Computed values

(100) silicon with a 2×1 dimer reconstruction and every dimer atom singly Cl-terminated, etch step (*O)(*Si)(*SiCl)SiCl + HCl(g) → (*Si)(*SiCl)SiCl2···*OH (HCl adding across the Si-O back bond; O inserted in one of its back bonds), 1.18 nm² surface cell by r2SCAN+rVV10 => Δμ⊥ per cell (initial surface → TS, outward positive) -0.10 e Å, Hirshfeld charge of the reacting Si in the TS 0.23 e, Hirshfeld charge of the reacting O in the TS -0.18 e, Hirshfeld charge of the reacting Cl in the TS -0.21 e, Hirshfeld charge of the reacting H in the TS 0.12 e, dipole change Δμ per cell along the outward surface normal (adsorbed-product state minus starting surface) -0.04 e Å
Ge(110), with one H on each top Ge atom, etch step (*Ge)(*GeH)2GeH + H2O(g) → (*Ge)(*GeH)2Ge(OH) + H2(g) (H2O replacing H), 1.36 nm² cell by r2SCAN+rVV10 => Δμ⊥ per cell (initial surface → TS, outward positive) -0.06 e Å, Hirshfeld charge of the reacting Ge in the TS 0.16 e, Hirshfeld charge of the reacting O in the TS -0.22 e, outward dipole difference per cell, μ_final − μ_initial, between the surfaces after and before the step, with any gaseous product desorbed -0.13 e Å
α-cristobalite SiO2(101) with 4.9 single silanols per nm², etch step (*NH)SiF3 + H2O(g) → *NH2 + SiF3(OH)(g) (H2O breaking the last Si-N back bond), 1.63 nm² cell by r2SCAN+rVV10 => outward dipole difference per cell, μ_final − μ_initial, between the surfaces after and before the step, with any gaseous product desorbed 0.34 e Å
β-phase Si3N4 (10-10) surface functionalized with NH2 at 4.5 groups/nm² and NH at 4.5 groups/nm², etch step (*N)3Si(NH2) + HCl(g) → (*N)3SiCl + NH3(g) (HCl replacing NH2), 1.32 nm² surface cell by r2SCAN+rVV10 => outward dipole difference per cell, μ_final − μ_initial, between the surfaces after and before the step, with any gaseous product desorbed -0.24 e Å